First-principles data

r2SCAN+rVV10 gives double perovskite Cs₂BiInBr₆ a crystallographic density D_x of 4.47 g cm⁻³, an energy above the lowest-energy combination of other phases of 72 meV per atom and an atomisation energy per atom of 2.90 eV per atom.
Experimentally, Fe3N (P6322) has a density of 7.36 g/cm³. r2SCAN meta-GGA gives orthorhombic Fe₃N in C222₁, orthorhombic a crystallographic density D_x of 7.20 g cm⁻³, an energy above the lowest-energy combination of other phases of 76 meV per atom, an atomisation energy per atom of 4.71 eV per atom and an electronic density of states at the Fermi level N(E_F) of 0.44 per eV per atom.
r2SCAN+rVV10 predicts that orthorhombic Cs₂NaCrP₂ in Ibam, orthorhombic has a crystallographic density D_x of 3.94 g cm⁻³, an atomisation energy per atom of 2.76 eV per atom and an electronic density of states at the Fermi level N(E_F) of 0.273 per eV per atom.
r2SCAN+rVV10 gives tetragonal KNiGe in P4/nmm, tetragonal a crystallographic density D_x of 3.36 g cm⁻³, an energy above the lowest-energy combination of other phases of 90 meV per atom, an atomisation energy per atom of 3.45 eV per atom and an electronic density of states at the Fermi level N(E_F) of 0.53 per eV per atom.
r2SCAN meta-GGA gives tetragonal Li₄Pd in I4/m, tetragonal a crystallographic density D_x of 2.90 g cm⁻³, an energy above the lowest-energy combination of other phases of 8 meV per atom, an atomisation energy per atom of 2.29 eV per atom and an electronic density of states at the Fermi level N(E_F) of 0.28 per eV per atom.
r2SCAN meta-GGA predicts that ZrTi2Ga4 in I4/mmm has a crystallographic density D_x of 6.68 g cm⁻³, an energy above the lowest-energy combination of other phases of -6 meV per atom, an atomisation energy per atom of 4.36 eV per atom and an electronic density of states at the Fermi level N(E_F) of 0.62 per eV per atom.
r2SCAN+rVV10 gives monoclinic RbTaSe₃ in C2/m, monoclinic (spin polarisation off) a crystallographic density D_x of 6.09 g cm⁻³ and an atomisation energy per atom of 4.52 eV per atom.
r2SCAN meta-GGA predicts that cubic LiTi₂Tc in Fm3̄m, cubic has a crystallographic density D_x of 5.58 g cm⁻³, an atomisation energy per atom of 4.44 eV per atom and an electronic density of states at the Fermi level N(E_F) of 1.032 per eV per atom.
r2SCAN+rVV10 predicts that monoclinic La₄PI₅ in C2/c, monoclinic has a crystallographic density D_x of 5.42 g cm⁻³, an energy above the lowest-energy combination of other phases of 40 meV per atom, an atomisation energy per atom of 4.44 eV per atom and an electronic density of states at the Fermi level N(E_F) of 0.54 per eV per atom.
r2SCAN meta-GGA predicts that tetragonal NaLi₂AlF₆ in P4₂/n, tetragonal has a crystallographic density D_x of 3.04 g cm⁻³, an energy above the lowest-energy combination of other phases of 12 meV per atom and an atomisation energy per atom of 4.76 eV per atom.
r2SCAN meta-GGA gives NaSc2TaC2 in P63/mmc a crystallographic density D_x of 5.09 g cm⁻³, an atomisation energy per atom of 5.93 eV per atom and an electronic density of states at the Fermi level N(E_F) of 0.51 per eV per atom.
r2SCAN meta-GGA predicts that trigonal NaGaH₃ in P3̄, trigonal has a crystallographic density D_x of 2.15 g cm⁻³ and an atomisation energy per atom of 2.32 eV per atom.
r2SCAN+U gives orthorhombic CsFeO₂ in Cmce, orthorhombic a crystallographic density D_x of 4.63 g cm⁻³ and an energy above the lowest-energy combination of other phases of 20 meV per atom.
r2SCAN+U gives MnFeO2 in I-42d a crystallographic density D_x of 4.64 g cm⁻³ and an energy above the lowest-energy combination of other phases of 58 meV per atom.
Measurements on Na4CoO4 (triclinic, P-1) find a density of 2.87 g/cm³ (directly measured, not X-ray density). r2SCAN meta-GGA gives orthorhombic Na₄CoO₄ in Cmcm, orthorhombic a crystallographic density D_x of 2.90 g cm⁻³ and an atomisation energy per atom of 3.71 eV per atom.
r2SCAN meta-GGA predicts that triclinic As₈P₈Te₄ in P1̄, triclinic has a crystallographic density D_x of 3.96 g cm⁻³ and an atomisation energy per atom of 2.94 eV per atom.
r2SCAN meta-GGA gives tetragonal CrAsO₄ in I4₁md, tetragonal a crystallographic density D_x of 5.52 g cm⁻³, an energy above the lowest-energy combination of other phases of 5 meV per atom and an atomisation energy per atom of 4.72 eV per atom.
r2SCAN meta-GGA predicts that hexagonal KPbSb in P6₃/mmc, hexagonal has a crystallographic density D_x of 6.23 g cm⁻³, an energy above the lowest-energy combination of other phases of 83 meV per atom and an atomisation energy per atom of 2.43 eV per atom.
r2SCAN meta-GGA gives monoclinic Ti₃Mo₂As₄ in C2/m, monoclinic a crystallographic density D_x of 6.67 g cm⁻³, an atomisation energy per atom of 4.75 eV per atom and an electronic density of states at the Fermi level N(E_F) of 0.67 per eV per atom.
GGA-PBE gives U2BN in R-3m a crystallographic density D_x of 15.15 g cm⁻³, an energy above the lowest-energy combination of other phases of 122 meV per atom, an atomisation energy per atom of 6.76 eV per atom and an electronic density of states at the Fermi level N(E_F) of 1.58 per eV per atom.
r2SCAN+rVV10 predicts that tetragonal Al₂BiAs in I4̄2d, tetragonal has a crystallographic density D_x of 5.23 g cm⁻³, an energy above the lowest-energy combination of other phases of 44 meV per atom and an atomisation energy per atom of 3.53 eV per atom.
r2SCAN meta-GGA gives trigonal SrMnCuP₂ in P3m1, trigonal a crystallographic density D_x of 4.51 g cm⁻³, an energy above the lowest-energy combination of other phases of 49 meV per atom, an atomisation energy per atom of 3.91 eV per atom and an electronic density of states at the Fermi level N(E_F) of 0.34 per eV per atom.
As measured, Nb5Sb4 (I4/m) has a density of 8.17 g/cm³. r2SCAN meta-GGA predicts that Nb5Sb4 in I4/m has a crystallographic density D_x of 8.18 g cm⁻³, an energy above the lowest-energy combination of other phases of -24 meV per atom, an atomisation energy per atom of 5.07 eV per atom and an electronic density of states at the Fermi level N(E_F) of 0.46 per eV per atom.
r2SCAN meta-GGA gives L12 TiNi3 in Pm-3m a crystallographic density D_x of 8.16 g cm⁻³, an energy above the lowest-energy combination of other phases of 17 meV per atom, an atomisation energy per atom of 5.11 eV per atom and an electronic density of states at the Fermi level N(E_F) of 0.18 per eV per atom.